Computed values

At the r²SCAN+rVV10 level, a gain peak (mostly the O-H stretch of hydrogen-bonded OH bonded to Si; the lower in wavenumber of 2 such) in the infrared difference spectrum (after less before, reacting groups only, field normal to the surface, 20 cm-1 line width) of the step O-H* + Hf(OiPr)4 → O-Hf(OiPr)3* + iPrOH on (101) surface of α-cristobalite SiO₂ with 4.9 Q³ silanols/nm² (1.6 nm² cell) (remark: not checked against measurements; the product may have lower forms) shows an infrared intensity per cell of a single line as high as the gain peak of 200 km/mol.